Computed values

The N-N pair (N_{O}–N_{O}) in rock-salt magnesium oxide (charge +2, spin 1, about D2h symmetry, nucleus: Mg with 5 O at 2.03 to 2.11 Å and 1 N at 2.34 Å, 2.34 Å from the atom with the most spin, mean of 4 alike) was studied in DFT-HSE06 (remark: the isotropic part lacks core polarization), where its principal value of A(²⁵Mg) with the lowest magnitude equals -2.06 MHz, its ²⁵Mg HFC principal component Aii (middle in magnitude) equals -2.10 MHz and its largest-magnitude ²⁵Mg A-tensor eigenvalue equals -3.72 MHz. The As-Mg pair (As_{C}–Mg_{C}) in cubic diamond (carbon) (charge 0, spin 1/2, about C3v symmetry, nucleus: Mg with 9 C at 1.82 to 2.19 Å and 1 As at 2.19 Å, part of the defect, 2.19 Å from the atom with the most spin) was studied in DFT-HSE06 (remark: the isotropic part lacks core polarization), where its principal value of A(²⁵Mg) with the lowest magnitude equals -35.7 MHz, its ²⁵Mg HFC principal component Aii (middle in magnitude) equals -35.7 MHz and its largest-magnitude ²⁵Mg A-tensor eigenvalue equals -35.9 MHz. Within DFT-HSE06, the Mg-Ta pair (Mg_{Zr}–Ta_{Zr}) in monoclinic zirconia (charge -2, spin 1/2, about C1 symmetry, nucleus: Mg with 6 O at 2.04 to 2.28 Å, part of the defect, 3.17 Å from the atom with the most spin) (remark: the isotropic part lacks core polarization) is found to have a principal value of A(²⁵Mg) with the lowest magnitude of -1.03 MHz, a ²⁵Mg HFC principal component Aii (middle in magnitude) of -1.04 MHz and a largest-magnitude ²⁵Mg A-tensor eigenvalue of -1.43 MHz.